Simulation summary

Q: What does ωB97X-D3(BJ) give for the product complex of the gas-phase ligand exchange InF3 + SiCl(CH3)3 → InClF2 + SiF(CH3)3 (singlet)?
A: The In-F distance (bond that the reaction breaks) is 2.23 Å, the In-F Mayer bond order (bond that the reaction breaks) is 0.23, the Si-Cl distance (bond that the reaction breaks) is 5.17 Å, the Si-Cl Mayer bond order (bond that the reaction breaks) is 0.00, the In-Cl distance (bond that the reaction forms) is 2.28 Å and the In-Cl Mayer bond order (bond that the reaction forms) is 1.04.